Computed values

AlBr4 [P-1, no. 2], point defect Cl(Br) (site 2 of 4), 12.5% Cl
functional: r²SCAN+D3(BJ)
unit-cell parameter a: 6.749 angstrom
cell parameter along the b axis: 7.076 angstrom
cell length c: 7.293 angstrom
average distance from the dopant site to its nearest neighbor: 2.103 angstrom
relative change in mean atomic volume: -1.933 %

Sr8SiGe3O16 [P1]
functional: MS0
remark: doubtful: it includes the strain energy of another functional's geometry
excess enthalpy over a mechanical mixture of P21/c Sr2SiO4 and P21/c Sr2GeO4: 2.528 meV atom⁻¹

FePt3Ni4 [Immm, no. 71], (010) facet, 7.5 Å film
functional: r²SCAN+rVV10
D(E) averaged from about 0.2 eV below to about 0.2 eV above E_F: 0.910 states/eV per atom
spin polarization ratio near the Fermi energy: -66.32 %
highest spin moment of any atom: 3.516 Bohr magnetons

LiLa2FeO6 [R-3], Ru substituting for Fe, 1 in 4
functional: mBEEF
remark: not the ground state
total spin magnetic moment of the cell: 12 Bohr magnetons
highest spin moment of any atom: 2.457 Bohr magnetons